Simulation summary

compound & symmetry & method & result \\
\hline
Hf3NiP2 & Pnma & r2SCAN & Ni–P nearest-neighbor distance 2.19 Å; Hf–P nearest-neighbor distance 2.64 Å; Hf–Ni nearest-neighbor distance 2.65 Å \\
InGa₂Ge & R3̄m & r2SCAN & Ga–Ge nearest-neighbor distance 2.62 Å; In–Ga nearest-neighbor distance 2.96 Å \\
Y₃As₂P & P3̄m1 & r2SCAN & Y–P nearest-neighbor distance 2.86 Å; Y–As nearest-neighbor distance 2.90 Å \\
ScCl₅ & P2/m & r2SCAN+rVV10 & nearest-neighbour Cl–Cl distance 1.99 Å; Sc–Cl nearest-neighbor distance 2.49 Å \\
Sr₂PtZn₃Ga₄ & P4̄m2 & r2SCAN & Pt–Ga nearest-neighbor distance 2.54 Å; Zn–Ga nearest-neighbor distance 2.54 Å; Sr–Zn nearest-neighbor distance 3.32 Å \\
Rb₅Ce₂Br₁₂ & C2/m & r2SCAN+U & Ce–Br nearest-neighbor distance 2.90 Å; Rb–Br nearest-neighbor distance 3.33 Å \\
Ag₅NpS₅ & C2/m & r2SCAN & Ag–S nearest-neighbor distance 2.35 Å; Np–S nearest-neighbor distance 2.66 Å \\
GeS & P6₃mc & r2SCAN+rVV10 & Ge–S nearest-neighbor distance 2.42 Å \\
C₄H₅O₃F₃ & C2 & r2SCAN+rVV10 & H–O nearest-neighbor distance 0.98 Å; C–H nearest-neighbor distance 1.09 Å; C–O nearest-neighbor distance 1.22 Å; C–F nearest-neighbor distance 1.34 Å \\
CuCoF₅ & C2/c & r2SCAN+U & Co–F nearest-neighbor distance 1.86 Å; Cu–F nearest-neighbor distance 1.88 Å \\
Li₃Co₃FeO₈ & C2/m & r2SCAN+U & Co–O nearest-neighbor distance 1.89 Å; Fe–O nearest-neighbor distance 1.89 Å; Li–O nearest-neighbor distance 2.07 Å \\
LuO(OH) & P2₁/m & r2SCAN & O–H nearest-neighbor distance 0.96 Å; Lu–O nearest-neighbor distance 2.22 Å \\
Li₃CmI₆ & C2 & r2SCAN+rVV10 & Li–I nearest-neighbor distance 2.94 Å; shortest Cm–I bond length 3.07 Å \\
KLi₂PS₄ & I4̄2m & r2SCAN & P–S nearest-neighbor distance 2.05 Å; Li–S nearest-neighbor distance 2.53 Å; K–S nearest-neighbor distance 3.14 Å \\
Mg5Pd2ZnIn2 & P4/mbm & r2SCAN & Mg–Pd nearest-neighbor distance 2.65 Å; Pd–In nearest-neighbor distance 2.84 Å; Mg–Zn nearest-neighbor distance 2.95 Å \\
CeAgMnF₆ & P3̄1c & r2SCAN+U & Mn–F nearest-neighbor distance 2.12 Å; Ce–F nearest-neighbor distance 2.32 Å; Ag–F nearest-neighbor distance 2.47 Å \\
Y₂Ir₃Ga₉ & Cmcm & r2SCAN & Ir–Ga nearest-neighbor distance 2.56 Å; Y–Ga nearest-neighbor distance 2.99 Å \\
MgSn₂ & R3̄m & r2SCAN & nearest-neighbour Sn–Sn distance 3.01 Å; Mg–Sn nearest-neighbor distance 3.06 Å \\
Nb₂MoCo & P4/mmm & r2SCAN & Nb–Co nearest-neighbor distance 2.73 Å; Nb–Mo nearest-neighbor distance 2.73 Å \\
Sc₃CSb & Cmmm & r2SCAN & Sc–C nearest-neighbor distance 2.23 Å; Sc–Sb nearest-neighbor distance 3.13 Å \\
UNp2O6 & Immm & r2SCAN & U–O nearest-neighbor distance 2.31 Å; Np–O nearest-neighbor distance 2.32 Å \\
EuV₂O₆ & C2/m & r2SCAN & V–O nearest-neighbor distance 1.63 Å; Eu–O nearest-neighbor distance 2.36 Å \\
EuRhGeH & P4/nmm & r2SCAN & Eu–H nearest-neighbor distance 2.39 Å; Rh–Ge nearest-neighbor distance 2.44 Å \\
Ag₂HgSnF₈ & P2/m & r2SCAN & Sn–F nearest-neighbor distance 1.97 Å; Hg–F nearest-neighbor distance 2.03 Å; Ag–F nearest-neighbor distance 2.43 Å \\
C₆H₅K₂NaO₇ & P1̄ & r2SCAN+rVV10 & H–O nearest-neighbor distance 0.99 Å; H–C nearest-neighbor distance 1.09 Å; C–O nearest-neighbor distance 1.25 Å; Na–O nearest-neighbor distance 2.36 Å; K–O nearest-neighbor distance 2.62 Å \\
BeThN₂ & Cmcm & r2SCAN & Be–N nearest-neighbor distance 1.65 Å; Th–N nearest-neighbor distance 2.46 Å \\
Mn₃O₂F₆ & P1̄ & r2SCAN+U & Mn–F nearest-neighbor distance 1.82 Å; Mn–O nearest-neighbor distance 1.85 Å \\
Pt₂CuGa & I4/mmm & r2SCAN & Pt–Cu nearest-neighbor distance 2.65 Å; Pt–Ga nearest-neighbor distance 2.65 Å \\
Sc₂Hf₃TaN₆ & C2/m & r2SCAN & Hf–N nearest-neighbor distance 2.22 Å; Sc–N nearest-neighbor distance 2.24 Å; Ta–N nearest-neighbor distance 2.24 Å \\
Rb2NpO2Br4 & C2/m & r2SCAN+U & Np–O nearest-neighbor distance 1.74 Å; Np–Br nearest-neighbor distance 2.83 Å; Rb–Br nearest-neighbor distance 3.54 Å \\
Na2AgUSe4 & P2/m & r2SCAN+rVV10 & U–Se nearest-neighbor distance 2.70 Å; Ag–Se nearest-neighbor distance 2.74 Å; Na–Se nearest-neighbor distance 2.93 Å \\
Cs2PuI2Br4 & I4/mmm & r2SCAN+rVV10 & Pu–Br nearest-neighbor distance 2.75 Å; Pu–I nearest-neighbor distance 2.98 Å; Cs–Br nearest-neighbor distance 3.98 Å \\